{"compound": "gas-phase dissociative ionization e⁻ + SiMe3(dmp) → SiMe3 + dmp⁺ (rearranged) + 2 e⁻", "system": "dmp: 3-dimethylaminopropyl", "method": "ωB97M-V//ωB97X-D3(BJ)", "remark": "not checked against measurements", "thermochemical reaction threshold ΔE(0 K) [eV]": 8.83}
{"compound": "isolated Cl⁰–Sc⁰ atom pair", "system": "lowest electronic state found, head-on collision, vs. center-of-mass energy", "method": "scalar-relativistic r2SCAN", "remark": "not checked against measurements", "distance of closest approach r_0 at E = 1 eV [Å]": 1.657, "distance of closest approach r_0 at E = 3 eV [Å]": 1.595, "distance of closest approach r_0 at E = 10 eV [Å]": 1.449, "distance of closest approach r_0 at E = 30 eV [Å]": 1.236, "distance of closest approach r_0 at E = 100 eV [Å]": 0.944, "distance of closest approach r_0 at E = 300 eV [Å]": 0.710}
{"compound": "Si2H6 on (110)-oriented tetragonal MoSi2 with a mixed Mo/Si terminating layer", "method": "rev-vdW-DF2", "remark": "this method missed its lab check on binding energies; an adsorbate has partly split", "ΔG_ads (harmonic approximation, 200 °C, 10 Pa) [eV]": -0.89, "ΔG_ads (harmonic approximation, 300 °C, 10 Pa) [eV]": -0.63, "ΔG_ads (harmonic approximation, 400 °C, 10 Pa) [eV]": -0.36}
{"compound": "ScAu2", "space_group": "I4/mmm, #139", "system": "r²SCAN geometry", "method": "r2SCAN", "resistivity–mean free path product for transport along a, constant-λ approximation [×10⁻¹⁶ Ω m²]": 15.8, "resistivity–mean free path product for transport along c, constant-λ approximation [×10⁻¹⁶ Ω m²]": 17.2, "ratio λ/⟨σ⟩ of mean free path to direction-averaged conductivity (constant λ) [×10⁻¹⁶ Ω m²]": 16.2}
{"compound": "the reaction CH3C(O)NC* → CH3* + CNCO* on Co(0001)", "method": "r2SCAN+rVV10//rev-vdW-DF2", "remark": "the same calculation in rev-vdW-DF2 missed its lab check", "forward barrier E_a,fwd, referenced to the adsorbed reactant [eV]": 1.88}
{"compound": "gas-phase reaction RuCp(allyl)(CO) → Ru(allyl)(CO) + Cp", "method": "a collision-limit estimate on r2SCAN-D4//PBE0-D3(BJ)", "remark": "not checked against measurements", "log10 of the upper limit to the high-pressure-limit rate constant (s⁻¹) at 200 °C": -23.7, "log10 of the upper limit to the high-pressure-limit rate constant (s⁻¹) at 300 °C": -15.9, "log10 of the upper limit to the high-pressure-limit rate constant (s⁻¹) at 400 °C": -10.4}
{"compound": "gas-phase dissociation AuMe2(PMe3)⁺ → AuMe(PMe3) + CH3⁺", "method": "ωB97M-V//ωB97X-D3(BJ)", "remark": "not checked against measurements", "0 K dissociation energy [eV]": 4.12}
{"compound": "a-InGaZnO4 obtained at a quenching rate of 3 K ps⁻¹", "system": "O atom (bonded to 2 In and 1 Zn; 2.94 Å from the defect) at an O vacancy holding one H (charge -1; as H on metal; the missing O was bonded to 2 Ga and 1 Zn; nearest metals Zn at 1.4 Å, Ga at 1.4 Å, Ga at 2.0 Å, Zn at 3.4 Å and Zn at 3.7 Å)", "method": "r2SCAN", "remark": "not checked against measurements; a learned potential made the glass; it may ionize in a larger cell; metals trap two of the electrons, and in HSE06 such forms are almost never as stable as charge +1; without the cell's charged background, about 0.2 eV higher per unit of positive charge; with the core hole its sign may differ", "O 1s binding energy shift in the initial-state approximation, relative to the O mean in the pristine film [eV]": -0.53, "initial-state oxygen 1s core-electron binding energy minus that of the same atom without the defect [eV]": 0.07}
{"compound": "elemental silicon", "system": "Al_Si–Ni_i, charge 0, spin 1/2, about Cs symmetry, nucleus: Si with 1 Ni at 2.31 Å, 3 Si at 2.34 to 2.37 Å and 1 Al at 2.56 Å, 2.31 Å from the atom with the most spin, mean of 2 alike", "method": "PBEsol on HSE06 geometries", "spin density integrated over the atom's Voronoi cell [electrons]": 0.070}
{"compound": "the reaction CH2OH* → CHOH* + H* on Ru(0001) precovered with 3.9 O per nm²", "system": "1.02 nm² cell", "method": "RPBE//rev-vdW-DF2", "remark": "not checked against measurements", "ΔE_rxn (species adsorbed separately) [eV]": -0.12}
{"compound": "GeF4 bound to hydroxylated α-Al2O3(0001), areal density of bridging OH 15.3/nm²", "system": "associative (non-dissociative) adsorption at 0.73 nm⁻²", "method": "ωB97M-V//r2SCAN+rVV10", "remark": "not checked against measurements", "adsorption energy, defined as E(adsorbate/surface) − E(surface) − E(free adsorbate) [eV]": -1.38}
{"compound": "an O vacancy near the interface of SiO2 on Si(001) (model 3)", "system": "5.6 Å into the amorphous SiO2 from interface 1, at a site bonded to 2 Si", "method": "HSE06", "remark": "one site in one model; one charge is only metastable; not converged with the cell's size; this method missed its lab check", "thermodynamic transition level ε(+1/0) relative to the Si valence band maximum [eV]": -1.68, "(+1/0) charge transition level below the CBM of Si [eV]": 2.81, "E_t − E_v (+1/0), a-SiO2 [eV]": 2.09, "(+1/0) charge transition level below the CBM of amorphous SiO2 [eV]": 5.38}
{"compound": "gas-phase reaction InH2(NiPr2) → InH + HNiPr2", "method": "transition-state theory on ωB97M(2)//PBE0-D3(BJ)", "remark": "not checked against measurements", "common logarithm of the unimolecular rate coefficient in the high-pressure limit (s⁻¹), 200 °C": -9.1, "common logarithm of the unimolecular rate coefficient in the high-pressure limit (s⁻¹), 300 °C": -5.2, "common logarithm of the unimolecular rate coefficient in the high-pressure limit (s⁻¹), 400 °C": -2.4}
{"compound": "amorphous oxide with a metal composition of In:Ga:Zn = 10:1:1", "system": "O atom (bonded to 3 In and 1 Zn; 1.89 Å from the defect) at interstitial H (charge -1; as a hydroxyl; nearest metals Zn at 2.3 Å, Ga at 2.4 Å, In at 2.6 Å, In at 2.6 Å and In at 2.9 Å)", "method": "r2SCAN", "remark": "not checked against measurements; a learned potential made the glass; it may ionize in a larger cell; metals trap two of the electrons, and in HSE06 such forms are almost never as stable as charge +1; includes a lasting rearrangement of the glass; without the cell's charged background, about 0.2 eV higher per unit of positive charge; with the core hole its sign may differ", "O 1s binding energy shift in the initial-state approximation, relative to the O mean in the pristine film [eV]": 0.07, "initial-state oxygen 1s core-electron binding energy minus that of the same atom without the defect [eV]": 0.38}
{"compound": "alpha-quartz SiO2", "space_group": "P3221", "system": "N on O's site next to interstitial H, charge +1, spin 1/2, about C1 symmetry, nucleus: O with 2 Si at 1.59 to 1.63 Å, 2.62 Å from the atom with the most spin", "method": "HSE06", "¹⁷O A-tensor eigenvalue of smallest magnitude [MHz]": -1.91, "principal component of A(¹⁷O) with the second-largest magnitude [MHz]": -2.18, "largest-magnitude principal value of the ¹⁷O hyperfine tensor [MHz]": -14.8, "core contribution to the ¹⁷O Fermi contact term [MHz]": 3.14}
{"compound": "gaseous YH(NHMe)2", "system": "name: hydridobis(methylamido)yttrium", "method": "ωB97X-D3(BJ)", "Hirshfeld charge q(Y) [e]": 0.79, "Hirshfeld charge of the lone H atom attached to the central Y atom [e]": -0.29, "Hirshfeld charge on each methylamido ligand [e]": -0.25}